Simulation summary

When an AgCu₃(001) slab in Imma, orthorhombic (22.1 Å film) is calculated with r²SCAN, the E_vac − EF is 4.3 eV. We ran HSE06 on a Hf₂CrN₃(001) slab in Immm, orthorhombic (9.2 Å film) and found that its E_vac − EF is 3.7 eV.